At the r²SCAN+rVV10 level, LaScO₃ perovskite (orthorhombic Pnma film, (111) epitaxy, isotropic in-plane strain 0%) (remark: not checked against measurements; functionals give different space groups) shows a normalized projection of the VBM onto O atoms of 0.95, a scandium character of the conduction-band-edge states of 0.58 and a lanthanum character of the conduction-band-edge states of 0.37.
At the r²SCAN+rVV10 level, a perovskite superlattice with SrTiO₃ and BaTiO₃ layered parallel to the (110) plane (alternating 1 and 3 cation layers, zero stress, space group Pm) (remark: not checked against measurements) shows a normalized projection of the VBM onto O atoms of 0.99, a titanium character of the conduction-band-edge states of 0.91 and an oxygen character of the conduction-band-edge states of 0.07.
According to r²SCAN+rVV10, a (001)-oriented TiO₂/HfO₂ superlattice in the rutile structure (layers alternately 5 and 1 cation planes thick, unstressed cell, SG C2/m) (remark: not checked against measurements; the rutile cell can't hold a distortion that may lower it) has a normalized projection of the VBM onto O atoms of 0.98 and a titanium character of the conduction-band-edge states of 0.94.
According to r²SCAN+rVV10, rutile-structured TiO₂ with Ti-site Si substitution (1 in 8 f.u.) ((110)-oriented film under -2% biaxial strain, space group C2/m) (remark: not checked against measurements; for one orientation of the dopants) has a normalized projection of the VBM onto O atoms of 0.97, a titanium character of the conduction-band-edge states of 0.91 and an oxygen character of the conduction-band-edge states of 0.08.